compound & symmetry & case & functional & remark & result \\
\hline
ZrSi$_{2}$ & Cmcm, No. 63 & free-standing [001] nanowire (d = 1.56 nm), 42 atoms/cell, cell formula Zr$_{14}$Si$_{28}$ & PBEsol on rescaled r2SCAN geometries & not checked against measurements; partly reconstructed from the ideal cut & energy per atom relative to the bulk crystal at 0 K 0.517 eV atom⁻¹; excess energy normalized by the nominal surface area at 0 K 1.97 J/m² \\
Re & P6$_{3}$/mmc, No. 194 & suspended (0001)-oriented film, 1.34 nm in thickness,, 6-atomic-layer-thick film & RPBE on rescaled r2SCAN geometries & not checked against measurements & energy per atom relative to the bulk crystal at 0 K 0.336 eV atom⁻¹; excess energy normalized by the nominal surface area at 0 K 2.41 J/m² \\
OsAl & Pm$\bar{3}$m, No. 221 & free-standing [111] nanowire (d = 0.96 nm), 28 atoms/cell, cell formula Al$_{14}$Os$_{14}$ & PBEsol on rescaled r2SCAN geometries & not checked against measurements & energy per atom relative to the bulk crystal at 0 K 1.005 eV atom⁻¹; excess energy normalized by the nominal surface area at 0 K 2.88 J/m² \\
CuAl$_{2}$ & I4/mcm, No. 140 & suspended (110)-oriented film, 4.8 nm in thickness,, 45 atomic planes, both surfaces truncated at the Al plane 1.35 Å above the next Al plane & RPBE on rescaled r2SCAN geometries & not checked against measurements & formation energy per atom relative to the bulk compound at 0 K (chemical potential of excess atoms taken from aluminum metal) 0.038 eV atom⁻¹; excess energy per unit nominal surface area at 0 K with metallic aluminum as the reference for surplus atoms 0.97 J/m² \\
HfSi$_{2}$ & Cmcm, No. 63 & free-standing [100] nanowire (d = 1.48 nm), 39 atoms/cell, cell formula Hf$_{13}$Si$_{26}$ & RPBE on rescaled r2SCAN geometries & not checked against measurements; partly reconstructed from the ideal cut & energy per atom relative to the bulk crystal at 0 K 0.421 eV atom⁻¹; excess energy normalized by the nominal surface area at 0 K 1.51 J/m² \\
Ti & P6$_{3}$/mmc, No. 194 & suspended (0001)-oriented film, 1.39 nm in thickness,, 6-atomic-layer-thick film & PBEsol on rescaled r2SCAN geometries & not checked against measurements & energy per atom relative to the bulk crystal at 0 K 0.330 eV atom⁻¹; excess energy normalized by the nominal surface area at 0 K 2.17 J/m² \\
CoAl & Pm$\bar{3}$m, No. 221 & free-standing [110] nanowire (d = 1.91 nm), 102 atoms/cell, cell formula Al$_{51}$Co$_{51}$ & GGA-PBEsol & not checked against measurements & energy per atom relative to the bulk crystal at 0 K 0.428 eV atom⁻¹; excess energy normalized by the nominal surface area at 0 K 2.91 J/m² \\
Mo$_{3}$Si & Pm$\bar{3}$n, No. 223 & free-standing [110] nanowire (d = 0.64 nm), 15 atoms/cell, cell formula Mo$_{11}$Si$_{4}$ & r²SCAN & not checked against measurements; magnetic here, unlike the bulk, perhaps spuriously & E − E$_{bulk}$ per atom (0 K, μ of excess atoms set to that of diamond-cubic Si) 1.716 eV atom⁻¹; excess energy per unit nominal surface area at 0 K with diamond-structure silicon as the reference for surplus atoms 2.99 J/m² \\
RuSi & Pm-3m & free-standing 2.27 nm thick (110) film, 11 atomic layers & RPBE on rescaled r2SCAN geometries & not checked against measurements & energy per atom relative to the bulk crystal at 0 K 0.099 eV atom⁻¹; excess energy normalized by the nominal surface area at 0 K 1.42 J/m² \\
WSi$_{2}$ & I4/mmm, No. 139 & suspended (110)-oriented film, 4.09 nm in thickness,, 18-atomic-layer-thick film & RPBE on rescaled r2SCAN geometries & not checked against measurements & energy per atom relative to the bulk crystal at 0 K 0.089 eV atom⁻¹; excess energy normalized by the nominal surface area at 0 K 2.13 J/m² \\